Simulation summary

BaCa (space group Cmmm) (on the lattice of BaSr) was studied in HSE06 (remark: without LO-TO splitting), where its highest zone-center phonon frequency equals 91 cm⁻¹. Within PBEsol+D3, B2AsSb (space group P-4m2) (under uniaxial strain of -2.25% in the [001] direction) is found to have a volume of 15.6 Å³ per atom. BaMg2O3 (space group Immm) was studied in LDA, where its formation energy equals -3.02 eV per atom. Within LDA, α-O (at 1.5 GPa) is found to have a lowest optical phonon at the zone centre (negative if imaginary) of 168.2 cm⁻¹. Within r2SCAN, AlNb2GaSb2 (space group P-4m2) (remark: without LO-TO splitting) is found to have a highest zone-center phonon frequency of 294 cm⁻¹. ordered Mg0.5Zn0.5S (space group R-3m) was studied in HSE06, where its formation energy equals -0.99 eV per atom. Sr3Ti2SnO9 (space group P-3m1) (under uniaxial strain of -2.4% in the [11-20] direction) was studied in rigid-ion Morse (force field), where its volume equals 12.4 Å³ per atom. Within Stillinger-Weber (force field), Cd2ZnS3 (space group Imm2) is found to have a volume of 23.0 Å³ per atom. Cs2K2ZnBi2 (space group R-3m) was studied in LDA, where its lowest optical phonon at the zone centre (negative if imaginary) equals 19.62 cm⁻¹. LuBiO2I2 (space group P4mm) was studied in LDA, where its volume equals 22.4 Å³ per atom. Within TPSS, MgZrAuAg (space group F-43m) is found to have a density of states within about 0.2 eV of the Fermi level of 0.458 states/eV per atom and a mean Fermi velocity of 4.868 10⁵ m/s. NaCd2InSe2S2 (space group Fmm2) was studied in PBEsol, where its calculated smallest direct gap equals 1.164 eV. MnPd2Pt (space group P4/mmm) was studied in HISS, where its calculated band gap equals 0.00 eV. In2Al3As3P2 (space group Imm2) was studied in PBEsol, where its lowest optical phonon at the zone centre (negative if imaginary) equals 50.44 cm⁻¹, its mean lattice thermal conductivity at 300 K equals 17.22 W/(m K) and its mean lattice thermal conductivity at 300 K with a single isotope of each element equals 17.25 W/(m K). Within HSE06, ZrCu4Al (space group F-43m) is found to have a density of states within about 0.2 eV of the Fermi level of 0.438 states/eV per atom. TiPtGe (space group P-6m2) was studied in r2SCAN, where its density of states within about 0.2 eV of the Fermi level equals 0.431 states/eV per atom, its mean Fermi velocity equals 3.096 10⁵ m/s, its Drude plasma energy (mean over directions) equals 2.803 eV, its Drude plasma energy (in the basal plane) equals 2.409 eV, its Drude plasma energy (along c) equals 3.459 eV and its resistivity times mean free path, ρλ (mean over directions) equals 22.59 10⁻¹⁶ Ω m².